With r2SCAN+rVV10, we obtain for pyrochlore Bi2Tc2O7 a formation energy of -1.57 eV per atom.
With r2SCAN meta-GGA, we obtain for rhodium monoboride (RhB) (I41md) a formation energy of -0.30 eV per atom.
With r2SCAN+rVV10, we obtain for SiP2N4S (P21/c) a net magnetic moment of 0.00 μB per atom.
Calculations on HgBe4Se5 (P-4m2) with r2SCAN+rVV10 yield a formation energy of -0.76 eV per atom.
With HSE06 hybrid DFT, we obtain for orthorhombic tritantalum pentanitride a computed least direct gap of 2.49 eV, a density of 10.00 g/cm³ and an energy above competing phases of -94 meV/atom. Measurements on it find a density of 9.85 g/cm³.
Calculations on AgIn2AsS2 (I-4m2) with r2SCAN+rVV10 yield a bulk modulus of 61 GPa.
With r2SCAN meta-GGA, we obtain for MnCo3Ge (R3m) a shear modulus of 74 GPa and a Young's modulus of 195 GPa.
With r2SCAN+U, we obtain for BaLaV2O6 (P4/nmm) a formation energy of -3.10 eV per atom.
Calculations on MgRu2Te5 (P21) with r2SCAN+rVV10 yield a volume of 24.4 Å³ per atom.
With r2SCAN+U, we obtain for MgCrF5 (C2/c) a mean voltage with Li down to 1.5 V of 2.30 V, a capacity for Li down to 1.5 V of 469 mAh/g and a change of volume with Li down to 1.5 V of 11 %.
Calculations on the (10-10) Zr3N surface (P6322) with r2SCAN meta-GGA yield a surface energy of 1.99 J/m².
Calculations on Co3H2 (P-31c) with r2SCAN meta-GGA yield a formation energy of 0.08 eV per atom.
With r2SCAN meta-GGA, we obtain for CsRuO4(O2)Cl (P-1) a largest atomic moment of 0.56 μB, a magnetisation of 0.00 T and a lead of parallel spins over the best other order of -10 meV per magnetic atom.
Calculations on dithulium trisulfide (Tm2S3) (C2/m) with r2SCAN meta-GGA yield a shear modulus of 19 GPa and a Young's modulus of 48 GPa.
With r2SCAN+rVV10, we obtain for Ag3GaI4 (P63/mmc) a formation energy of -0.23 eV per atom.
With r2SCAN meta-GGA, we obtain for Nb2MnCoSi2 (P-62m) a formation energy of -0.59 eV per atom.